Calculated properties

compound	symmetry	system	functional	remark	result
Hf2Pd9Zr	P4/mmm	-	SOGGA	doubtful: the average over energy may be far from the value at the Fermi level itself, and can even change the other way	density of states within about 0.4 eV of the Fermi level 0.554 states/eV per atom
BrClTh	P2_1/m	S substitutional on Br, 1 out of 8	r²SCAN+D4+SOC	-	density of states within about 0.4 eV of the Fermi level 0.427 states/eV per atom
Ge3Ir4La2Rh	C222	Ag substitutional on Ir (site 1 of 3), 1 out of 12	HSEsol	-	density of states within about 0.4 eV of the Fermi level 0.460 states/eV per atom
ordered Hf0.5Zr0.5Al2	F-43m	Nb substitutional on Zr, 1 out of 4	r²SCAN	-	density of states within about 0.4 eV of the Fermi level 0.372 states/eV per atom
AsGaInSb	P2/m	-	OFR2	-	density of states within about 0.4 eV of the Fermi level 0.195 states/eV per atom
AgCu5Sn2	Pmm2	Sb substitutional on Sn (site 2 of 2), doped with 12.5% antimony	r²SCAN	-	density of states within about 0.4 eV of the Fermi level 0.236 states/eV per atom
IrAl5	I4/mcm	neutral H interstitial, 24-atom cell	GGA-PBEsol	-	density of states within about 0.4 eV of the Fermi level 0.292 states/eV per atom
BiTi3	C2	neutral missing Bi atom, periodic cell with 32 atoms	GGA-PBEsol	-	density of states within about 0.4 eV of the Fermi level 1.146 states/eV per atom
SrLaTi2O6	Pmn21	-	PBEsol+U	-	density of states within about 0.4 eV of the Fermi level 0.305 states/eV per atom
MoN	P63/mmc	Zr substituting for Mo (site 1 of 2), 1 in 36	r²SCAN+SOC	-	density of states within about 0.4 eV of the Fermi level 0.383 states/eV per atom
Ca6Mg2O	Fm-3m	-	LDA	-	density of states within about 0.4 eV of the Fermi level 0.840 states/eV per atom
Ba2InMgSr4	P4mm	-	r²SCAN+SOC	-	density of states within about 0.4 eV of the Fermi level 0.997 states/eV per atom
AlPt5Si	P4/mmm	-	r²SCAN	-	density of states within about 0.4 eV of the Fermi level 0.419 states/eV per atom
Pd3SiSr	P4/nmm	neutral missing Sr atom, periodic cell with 40 atoms	LDA	-	density of states within about 0.4 eV of the Fermi level 0.422 states/eV per atom
YZnZr	Cmcm	-	HSE	-	density of states within about 0.4 eV of the Fermi level 0.629 states/eV per atom
LaAu2Zn2	I4/mmm	neutral La vacancy, 25-atom cell	r²SCAN-L	-	density of states within about 0.4 eV of the Fermi level 0.547 states/eV per atom
Rh3Se8	R-3	-	r²SCAN+rVV10	-	density of states within about 0.4 eV of the Fermi level 0.322 states/eV per atom
NbIr5	P2/m	-	r²SCAN+rVV10	-	density of states within about 0.4 eV of the Fermi level 0.629 states/eV per atom
As2La6P3Se	P-1	neutral antisite As on the P sublattice (site 2 of 2), periodic cell with 36 atoms	r²SCAN	-	density of states within about 0.4 eV of the Fermi level 0.223 states/eV per atom
C3Ge10Si3	P3m1	neutral missing Si atom (next to 4 Ge), periodic cell with 48 atoms	r²SCAN	doubtful: a label or description may not fit the structure that was computed	density of states within about 0.4 eV of the Fermi level 0.167 states/eV per atom
AuPdTi3Zr	I4/mmm	-	r²SCAN+SOC	-	density of states within about 0.4 eV of the Fermi level 0.797 states/eV per atom; energy of mixing from Zr4PdAu and Ti4PdAu in the P4/mmm structure 33.90 meV/atom
rutile-type iridium dioxide	-	Co substitutional on Ir, doped with 12.5% cobalt	TM	-	density of states within about 0.4 eV of the Fermi level 0.486 states/eV per atom
Sc3CoAg2	Cmmm	-	HSE	-	density of states within about 0.4 eV of the Fermi level 0.550 states/eV per atom
BaCuSn	P6_3/mmc	-	r²SCAN+SOC	-	density of states within about 0.4 eV of the Fermi level 0.674 states/eV per atom